Calculated properties

compound & space group & system & theory & remark & result \\
\hline
ordered Sr$_{0.5}$Ca$_{0.5}$MoO$_{4}$ & I$\bar{4}$, #82 & - & r²SCAN & - & formation energy -2.76 eV per atom \\
MgAgSr$_{2}$ & P4/mmm, #123 & at the lattice parameters of Sr$_{2}$AgZn & MS2 & - & density of states within about 0.2 eV of the Fermi level 0.913 states/eV per atom \\
CoRhFeSi & F$\bar{4}$3m, #216 & uniaxial strain ε = -2% along [001] & r²SCAN & - & theoretical band gap 0.00 eV \\
Nb$_{2}$PbSrO$_{8}$ & C2/m, #12 & - & r²SCAN & - & theoretical band gap 3.01 eV \\
AgTi$_{3}$ & Pm$\bar{3}$n, #223 & (001)-plane biaxial strain: -1% & HSE & - & theoretical band gap 0.00 eV \\
ordered AlP$_{0.25}$As$_{0.75}$ & R3m, #160 & - & PET-OMAD-S (machine-learned potential) & without LO-TO splitting & highest zone-center phonon frequency 430 cm⁻¹ \\
PbBe$_{3}$S$_{3}$Se & P3m1, #156 & - & MGGAC & - & theoretical smallest direct gap 0.887 eV \\
Si$_{3}$C & P$\bar{4}$m2, #115 & (001)-plane biaxial strain: -0.8% & GGA-PBEsol & - & volume 14.4 Å³ per atom \\